First-principles data

[DFT-PBEsol] CsAgTeS3 in P21/c, Se substituting for S (site 3 of 3), 1 in 12: ΔE_sub = 0.14 eV
[PET-OMAD-S (machine-learned potential)] La2Cu2Ga in P4/mbm, In substituting for Ga, 1 in 6: ΔE_sub = -0.13 eV
[r2SCAN+D3(BJ)] ZrRu3C in Pm-3m, Ti substituting for Zr, 1 in 8: ΔE_sub = 0.68 eV
[r2SCAN+rVV10] CsRbAg2ZrTe4 in P2, Bi substituting for Te (site 1 of 2), 1 in 16 (remark: doubtful: it includes the strain energy of another functional's geometry): ΔE_sub = 2.01 eV